Computed values

Compound	System	Functional	Remark	TS energy relative to separated reactants [eV]	E<sub>a</sub> from the adsorbed state [eV]	ΔE<sub>TS</sub> = E<sub>TS</sub>(with inhibitor) − E<sub>TS</sub>(without inhibitor), best site on each surface [eV]
amorphous SiO<sub>2</sub> with 4.1 OH/nm²	reaction O-H* + HfCp(NMe2)3 → O-Hf(C5H5)(NMe2)2* + HNMe2 (HfCp(NMe2)3 = (cyclopentadienyl)tris(dimethylamido)hafnium) at a full inhibitor layer of butyl(dimethylamino)dimethylsilane (bound by SiMe2(nBu)(NMe2) + H* → SiC6H15* + C2H7N; 2.1 per nm²), less one molecule per cell,, 1.45 nm² periodic slab model	optB88-vdW//r2SCAN+rVV10	not checked against measurements; an unconfirmed saddle; one patch of a glass that a learned potential made; the slab has a lower form	-1.20	0.14	0.70